First-principles data

SnLa$_2$I$_2$ [#164], two-dimensional crystal, 3L; LAK; electron affinity (EA): 4.2 eV
perovskite potassium vanadium trifluoride [#221], Rb replacing K, 1 in every 8 substituted; r2SCAN+D3(BJ)-ATM (remark: not the ground state); total spin moment per cell: 24 μ_B; largest local magnetic moment (spin contribution): 2.410 μ_B
CuY$_2$As$_2$ [#194], (11-20) slab, 4.1 Å thick layer; r²SCAN; electron work function: 3.7 eV
Nb$_2$PdS$_6$ [#12], two-dimensional crystal, thickness 1 layer; r²SCAN; electron work function: 5.7 eV
Zn$_4$Sc$_5$La [#123], (101) slab, 13.1 Å thick layer; r²SCAN; γ$_{surf}$: 1.4 J/m2
PtOF$_2$ [#29], two-dimensional crystal, 2L; HSE06+D3; calculated E$_{gap}$: 2.4 eV
In$_2$Ba$_4$O [#11], neutral vacant O site, 28-atom simulation cell; r²SCAN; mean outward relaxation of the nearest neighbours around the defect: 0.218 Å; maximum host-atom displacement: 0.333 Å
ScHf4Rh5 [P4/mmm], (101) surface, 9.5 Å film; GGA-PBEsol; average DOS within approximately ±0.2 eV of the Fermi level: 0.875 states/eV per atom
ordered Ga$_{0.2}$Al$_{0.8}$P$_{0.4}$As$_{0.6}$ [#44], neutral vacant Al site (site 2 of 4), pure-element reservoirs, 30-atom supercell; BEEF-vdW (remark: doubtful); defect formation enthalpy ΔH$_f$: 4.4 eV
Ta3V2C5 [I4/mmm], (110) surface, 6.5 Å film; GGA-PBEsol; average DOS within approximately ±0.2 eV of the Fermi level: 0.606 states/eV per atom
brownmillerite-type dicalcium aluminate; r²SCAN; E$_{form}$: -3.4 eV atom⁻¹; vs lab value: Ca2Al2O5 (amorphous): formation enthalpy -695 kcal/mol (298 K, glass)
Al$_6$Cu$_3$NiCo$_2$ [#8]; r²SCAN; average DOS within approximately ±0.4 eV of the Fermi level: 0.296 states/eV per atom; DOS spin polarization near E$_F$: -13.50 %